DFT results

| crystal | space group | case | method | theoretical smallest direct gap [eV] | lab value |
|---|---|---|---|---|---|
| SrAl2HfO6 | R32 | at 4.5 GPa | HSE06@PBE | 5.720 | - |
| ordered Ga0.5Al0.5As0.25P0.75 | Fmm2 | +2% uniaxial strain along [010] | GW (G0W0@PBE) | 1.980 | - |
| α-aluminum fluoride | R-3c | +0.75% shear strain between [1-100] and [11-20] | HSE06@PBE | 10.24 | unstrained AlF3 (R-3c): band gap = 11.0 eV (approximate value) |
| Na2Si2Se5 | Cmcm | -0.75% biaxial strain in the (100) plane | HSE06@PBE | 3.544 | - |